Compound, System, Method, Remark, C_Q (e²qQ/h) of ¹⁷O [MHz]
a-InGaZnO4 (cooling rate 270 K/ps), "O atom (bonded to 2 Ga and 1 Zn at 1.89 to 2.02 Å), quenched, defect-free, sample ID 8", LAK on r2SCAN geometries, such values missed their lab check; a learned potential made the glass, 4.50